Calculated properties

* Au2BiAlO4 [P-3m1]: MACE-MPA-0 (machine-learned potential) (remark: without LO-TO splitting) highest optical phonon frequency at Γ 627 cm^-1
* MgZnBr4 [Cmmm]: DFT (PBE) (remark: without LO-TO splitting) highest optical phonon frequency at Γ 287 cm^-1